{"compound": "Zn5Sr", "space_group": "P6/mmm, No. 191", "method": "r²SCAN", "ρ [g/cc]": 6.32, "N(E_F) [per eV per atom]": 0.34}